We ran PBEsol+SOC on Ni5Ag3 in Cmmm, No. 65 (in the Pd5Ag3 lattice) and found that its max. atomic spin moment ms is 0.650 μ_B and its magnitude of the largest atomic orbital magnetic moment is 0.105 μ_B.

When Zr2CAs in P63/mmc is calculated with DFT-LDA, the cell volume per atom is 15.8 Å3/atom.

We ran PET-OMat-S (machine-learned potential) on W3Nb2MoRu3Ni3 in P-1, No. 2 and found that its formation enthalpy is -0.03 eV per atom.

When Ga2AlSb3 in Cmc21, No. 36 is calculated with revTPSS (remark: doubtful: it includes the strain energy of another functional's geometry), the formation enthalpy is -0.09 eV per atom.

When Li2SrCaAs2 in P-3m1, No. 164 is calculated with HSE06 hybrid DFT, the density is 3.651 g/cm^3, the average nearest-neighbour interatomic distance is 2.766 Å, the cell length a is 4.429 Å, the c lattice constant is 7.802 Å and the average nearest-neighbor distance at the 3-coordinate As site is 2.561 Å.

When pirquitasite (Ag2ZnSnS4) in I-4, No. 82 is calculated with HISS, the calculated lowest direct bandgap is 2.300 eV.

When Mo2IrNi in I4/mmm, No. 139 is calculated with DFT (PBEsol), the formation enthalpy is -0.14 eV per atom.

We ran optB86b-vdW+U on GdSbO4 in P2/c, No. 13 and found that its magnetization M is 1.17 μB/atom.